DFT results

Q: What does r²SCAN give for Sc2NCl2 (space group P-3m1, No. 164)?
A: The r2SCAN plasma frequency is 3.29 eV, the line resistivity at 8 nm linewidth and 300 K (square cross-section, r2SCAN) is 37.8 uOhm cm, the phonon-limited electrical resistivity at 77 K from the Ziman formula is 2.59 uOhm cm, the Drude mean free time of electrons at room temperature from the r2SCAN functional is 11.3 fs, the r2SCAN relative temperature coefficient of the electron-phonon resistivity, d(ln ρ)/dT, at room temperature is 0.436 % per K and the resistivity anisotropy ρ_max/ρ_min (r2SCAN) is 79.97.

Task: estimate the r2SCAN+U result for WTi2O6 (space group P-31m, No. 162).
Answer: density ρ 6.49 g cm⁻³ and energy above the convex hull of competing phases 56 meV/atom

Task: estimate the r²SCAN result for Mn6Si2B(10-10) surface (space group P-62m, No. 189).
Answer: vacuum work function 4.14 eV

Q: What does r²SCAN give for Be2Cu (space group Fddd, No. 70)?
A: The ΔHf is -0.02 eV atom⁻¹.

Task: estimate the r2SCAN+rVV10 result for Zr2HfN4 (space group Pnma, No. 62).
Answer: magnetization M 0.00 μ_B/atom

Task: estimate the HSE06 with spin-orbit coupling where it matters, at 300 K result for LuBi3O6 (space group R-3) (carriers: holes).
Answer: density of states effective mass of holes calculated with the HSE06 hybrid functional 7.12 m_0

Q: What does r²SCAN give for Ge2Te3(001) surface (space group C2/m, No. 12)?
A: The surface energy γ is 0.04 J m-2.

Q: What does AMSET without the carriers' screening of phonons (r2SCAN's bands fitted to HSE06's, with spin-orbit coupling) give for Rb2Te3 (space group Pnma, No. 62)?
A: The S (AMSET, ne = 10¹⁹ cm⁻³, T = 600 K) is -441 μV/K and the inverse electron lifetime due to polar phonons in the impurity-free crystal at 600 K is 311.8 per ps.

Q: What does Meep, on r2SCAN with the gap of HSE06 give for Ca16Zr9Ta7O41N7 (space group P1)?
A: The zone efficiency of a planar lens at 365 nm is 79.6 %.

Q: What does r2SCAN's bands fitted to HSE06's (with spin-orbit coupling) give for GaZnPS (space group R3m, No. 160) (temperature: 600, bands: hse06, carriers: electrons, doping: 19)?
A: The HSE06 band gap of the underlying bands, including spin–orbit coupling is 2.75 eV.

Task: estimate the r2SCAN, an upper bound result for AgZn2GaSe4 (space group I-42m).
Answer: stabilisation energy of the polar phase relative to the non-polar reference 0.0 meV/atom and barrier height ΔE for switching the polarization from +P to −P 0.0 meV/atom

Task: estimate the r²SCAN result for Zn2MgSe3 (space group Cc, No. 9).
Answer: volume 23.9 Å^3/atom

Task: estimate the r2SCAN+rVV10 result for W2CuBiO8 (space group P-1, No. 2).
Answer: shear elastic modulus 46 GPa and modulus of elasticity in tension 119 GPa

Q: What does r²SCAN give for Ga2Te3 (space group Cc, No. 9)?
A: The κ_lat along the a axis at room temperature from the phonon Boltzmann equation in r2SCAN is 3.50 W/mK, the lattice thermal conductivity along the b axis at room temperature (BTE, r2SCAN) is 2.67 W/mK, the r2SCAN BTE lattice thermal conductivity along c at room temperature is 3.76 W/mK, the Λ50 at room temperature (phonon BTE, r2SCAN) is 77.4 nm, the isotopically pure average lattice thermal conductivity at room temperature (r2SCAN, BTE) is 3.31 W/mK and the r2SCAN BTE 4ph share of heat-carrying phonon scattering at room temperature is 11.0 %.
Experimentally, Ga2Te3 (defect zinc-blende, F-43m) has a thermal conductivity of 0.5 W/(m K) (polycrystal, approximate, sintered pellet with in-plane vacancies, nearly temperature independent).

Q: What does Boltzmann equation in r2SCAN give for LaBO3 (space group Pnma, No. 62)?
A: The wave-like tunneling fraction of the lattice thermal conductivity at room temperature from the Boltzmann transport equation with r2SCAN is 7.27 %, the lattice thermal conductivity anisotropy ratio κ_max/κ_min at room temperature (BTE, r2SCAN) is 1.01, the κ_lat along the lowest-conductivity axis (T = 300 K, BTE, r²SCAN) is 4.07 W/mK, the r2SCAN BTE mode-averaged phonon linewidth normalized by frequency at room temperature is 2.24 % and the average lattice thermal conductivity at room temperature (r2SCAN) is 4.09 W/mK.

Task: estimate the r²SCAN result for wurtzite GaN.
Answer: high-frequency relative permittivity 5.40
As measured, it has an electronic permittivity of 5.4 (wurtzite).

Task: estimate the r²SCAN result for MgNa2GeO4 (space group Pc, No. 7).
Answer: high-frequency relative permittivity 2.59, lowest optical phonon frequency at Γ 110 cm⁻¹, maximum zone-center phonon frequency with LO-TO splitting 817 cm⁻¹ and Pekar factor 1/ε∞ − 1/ε_0 0.20005

Task: estimate the r²SCAN result for Y3Te2(013) surface (space group Pnma, No. 62).
Answer: vacuum work function 3.05 eV

Task: estimate the r²SCAN result for PrCaSi3(101) surface (space group Cmcm, No. 63).
Answer: surface energy γ 0.78 J m-2

Q: What does TASK give for Ga4In2O9 (space group P-3c1, No. 165)?
A: The computed offset of the lowest direct gap above the band gap from the TASK meta-GGA is 0.06 eV.

Task: estimate the HSE06 result for SnCdCu2Te3S (space group Cm, No. 8).
Answer: computed electronic band gap 0.73 eV

Q: What does Boltzmann equation in the hybrid HSE06 give for SnCdCu2Te2S2 (space group Fmm2, No. 42)?
A: The relative weight of the Wigner coherence term in κ_lat at room temperature (BTE with the HSE06 hybrid functional) is 2.67 %, the HSE06 Boltzmann-transport lattice thermal conductivity anisotropy (highest/lowest direction) at room temperature is 1.32, the smallest principal value of the lattice thermal conductivity tensor at room temperature (HSE06) is 2.80 W/mK, the HSE06-BTE average phonon linewidth normalized by frequency at room temperature is 3.48 % and the mean phonon thermal conductivity at room temperature from Boltzmann transport with the HSE06 hybrid functional is 3.29 W/mK.

Q: What does r2SCAN's bands fitted to HSE06's (with spin-orbit coupling) give for In2PbK2O6 (space group C2/m, No. 12) (temperature: 900, bands: hse06, doping: 19)?
A: The Eg used (HSE06+SOC, < 0 for band overlap) is 3.11 eV.

Task: estimate the PBEsol result for Co2NbB (space group P21/c, No. 14).
Answer: density ρ 8.80 g cm⁻³, energy above the convex hull of competing phases -19 meV/atom and DOS at the Fermi level 0.81 per eV per atom

Task: estimate the HSE06 result for Ga2Au2Zn3CdS8 (space group P1, No. 1).
Answer: computed electronic band gap 2.61 eV

Task: estimate the r²SCAN result for Ga2Se (space group P-3m1).
Answer: relative width of the superconducting gap distribution on the Fermi surface in r2SCAN, with any spin-orbit coupling correction 24 %, defect-free London length λL calculated with r2SCAN, including the spin-orbit correction if any 45 nm, r2SCAN superconducting coherence length in the clean limit, including any spin-orbit correction 198 nm, r2SCAN λ⟨ω²⟩ with spin-orbit correction where applied 110 meV², r2SCAN logarithmically averaged phonon energy ħω_log, with the spin-orbit coupling correction if any 10.6 meV and depairing critical current density in the clean limit 24.8 MA/cm²

Task: estimate the HSE06 result for Sr3P2O2S6 (space group C2/m, No. 12).
Answer: computed minimum direct band gap 2.87 eV, density ρ 3.25 g cm⁻³ and energy above the convex hull of competing phases 137 meV/atom

Q: What does anisotropic Eliashberg theory in r2SCAN give for Cd4CuSe5 (space group I-4, No. 82)?
A: The anisotropic Migdal–Eliashberg critical temperature Tc calculated with r²SCAN is 0.0 K.

Q: What does phonons alone in PBEsol, with the spins held in order, at 300 K give for Ni5Pt3 (space group P4/mmm)?
A: The electronic mean free path ℓ (300 K, phonon scattering only) is 29.2 nm and the resistivity due to electron-phonon scattering at room temperature is 4.29 uOhm cm.

Task: estimate the r²SCAN result for ZnNiY2Si2 (space group P-6m2, No. 187).
Answer: density ρ 5.25 g cm⁻³, energy above the convex hull of competing phases 19 meV/atom, cohesive energy 4.72 eV atom⁻¹ and DOS at the Fermi level 0.61 per eV per atom

Q: What does r²SCAN give for ReK4O5 (space group I4, No. 79)?
A: The volume is 17.6 Å^3/atom.

Task: estimate the Meep, on r2SCAN result for Gd4AsSe3 (space group R-3m, No. 166) (gap: HSE06, wavelength: 365, period: 100, width: 30, height: 150).
Answer: wire-grid extinction ratio (ER) at λ = 365 nm 10.4 dB and TM transmittance of the wire-grid polarizer at 365 nm 75 %